First-principles data

Q: What does PBEsol give for monoclinic ordered MgAl0.5Ga1.5GeN4 (Cm, monoclinic)?
A: The threshold energy for strong absorption (10 per micrometer) is 3.408 eV, the reflectance at 589 nm is 18.60 %, the refractive index at 589 nm is 2.507, the extinction coefficient at 589 nm is 0.142, the refractive index at 193 nm is 2.806 and the extinction coefficient at 193 nm is 1.428.